| crystal | space group | system | theory | remark | result |
|---|---|---|---|---|---|
| Hf2CrRh | P4/mmm | neutral Hf vacancy, 32-atom cell | r2SCAN meta-GGA | - | density of states within about 0.4 eV of the Fermi energy 0.589 states/eV per atom; spin polarisation of the electronic states near the Fermi level -51.12 %; total spin moment m_s of the cell 11.87 μB; largest on-site spin moment 2.433 μB |
| La₂Ni₂O₅ | C2/c | - | r2SCAN meta-GGA | - | largest on-site spin moment 1.591 μB |
| AgLaMoO₈W | I4̄ | - | r2SCAN meta-GGA | - | volumetric mass density 6.475 g/cm^3; average nearest-neighbor distance 1.910 Å; unit-cell edge length a 5.387 Å; c lattice constant 11.57 Å; mean bond length at the Mo site for 4-fold coordination 1.782 Å; mean bond length at the W site for 4-fold coordination 1.797 Å |
| AlPt₂ | Pnma | - | vdW-DF2 | - | density of states within about 0.4 eV of the Fermi energy 0.358 states/eV per atom |
| Au₉Ca₂Sn | C2/m | - | r2SCAN+SOC | - | density of states within about 0.4 eV of the Fermi energy 0.363 states/eV per atom |
| Fe₂MnSi | Fm3̄m | substitutional Sb on the Mn site, 1/8 substitution | PBEsol+DMFT | - | max. long-lived d moment (PM state) 2.830 μB; largest instantaneous d-electron local moment 3.133 μB |
| zirconium monosulfide | P4/nmm | substitutional Ag on the Zr site, 1/16 substitution | HSE06 hybrid DFT | - | density of states within about 0.4 eV of the Fermi energy 0.437 states/eV per atom |
| permingeatite (Cu₃SbSe₄) | - | substitutional Bi on the Cu site (site 2 of 2), 1/24 substitution | r2SCAN meta-GGA | - | density of states within about 0.4 eV of the Fermi energy 0.363 states/eV per atom |
| titanium(II) selenide | Pnma | - | r2SCAN meta-GGA | - | density of states within about 0.2 eV of the Fermi energy 0.526 states/eV per atom |
| Al₄Ir₃Ru₃Ti₂ | Imm2 | substitutional Fe on the Ir site (next to 6 Al, 4 Ir, 2 Ru and 2 Ti), 1/6 substitution | DFT (PBEsol) | - | density of states within about 0.4 eV of the Fermi energy 0.401 states/eV per atom |
| Ti5In3 | P63/mcm | - | MS0 | - | density of states within about 0.4 eV of the Fermi energy 1.076 states/eV per atom |
| (101̄0)-oriented Ga₂VZr₆ surface | P6̄2m | 19.6-Å-thick slab | WC | - | calculated band gap E_g 0.00 eV |
| Rb2Co2NiS4 | Fmmm | (110) surface, 9.8 Å film | r2SCAN+rVV10 | - | net spin moment 0.33 μ_B/atom |
| MnAu9Ag2 | P4/mmm | neutral O interstitial, 24-atom cell, from the pure elements | DFT-LDA | not the ground state; doubtful: it includes the strain energy of another functional's geometry | E_form 0.55 eV |
| In2NP | P3m1 | neutral In vacancy (site 4 of 6), 36-atom cell | B1WC | doubtful: the moment doesn't fit the electron count, so bands are partly filled on this k-mesh | calculated highest occupied to lowest unoccupied eigenvalue gap 0.000 eV; total spin moment m_s of the cell 1.501 μB; largest on-site spin moment 0.393 μB |
| hexagonal cesium trichlorovanadate(II) | - | (112̄0)-oriented surface, 7.2-Å-thick slab | r2SCAN+rVV10 | not the ground state | E_vac − E_VBM 3.58 eV |